{"formula": "NaKO", "sg": "No. 156", "xc": "HSE06", "remark": "doubtful: the cell and its end members may not have kept one structure", "ΔH_mix relative to Na2O (P-3m1) and K2O (P-3m1) [meV per atom]": -6.457}